DFT results

Crystal, Symmetry, Method, Remark, Energy of H2O's fragments side by side in r2SCAN [eV]
Hf3TiN(11-1) slab, C2/m, r²SCAN, "on (11−1), O next to Hf, H to Hf and Ti", -3.91
Zr4Rh2N(111) slab, Fd-3m, r²SCAN, "on the Zr3N side of (111), O next to Zr, H to N", -2.22